Calculated properties

Formula	System	Theory	Remark	Binding energy E_b of the fluorine 1s level with respect to the vacuum level of the surface without adsorbates (calibrated to one measured line) [eV]
monoclinic HfO₂ (1̄11) surface after fluorination (18.3 × 10¹⁴ F atoms/cm²)	F atom (bonded to Si, and to Hf of the surface) of intact adsorbed SiF4, areal coverage of 0.76 per square nanometer	r²SCAN ΔSCF on r²SCAN+rVV10 geometries	its lab check passed, but had no case like this; the surface is metastable, as it has a lower form	694.37